First-principles data

| Formula | Space group | System | Method | Calculated electronic band gap [eV] |
|---|---|---|---|---|
| SnGeSi2O8 | Pmmm | under +2.25% shear between [100] and [001] | RPBE | 1.59 |